Simulation summary

- monoclinic HfO2, substitutional Nb impurity at the Hf site adjacent to a H interstitial (Nb_Hf–H_i), total spin moment of 1 μB in the +1 charge state and 0 μB in the 0 charge state, with a metastable structure in the +1 charge state: DD-r2SCAN transition level above valence band (+1/0) 4.02 eV, transition level below conduction band (+1/0) 2.56 eV
- hafnon (HfO4Si), Ni interstitial (Ni_i): G₀W₀@r2SCAN + r2SCAN relaxation energies (remark: a lower state may be missing; less sure for a partly filled d or f shell; an unsure finite-size correction; the carriers may be the host's own; a charge may not be stable; the host's gap may be too narrow; not converged with the cell's size; not checked against measurements) transition level above valence band (-2/-4) 7.44 eV
- diamond-cubic Ge, substitutional Tc dopant (Tc_Ge), net magnetization 1 μB (q = 0), 0 μB (q = -1): HISS (remark: this method missed its lab check) transition level above valence band (0/-1) 0.33 eV, transition level below conduction band (0/-1) 0.74 eV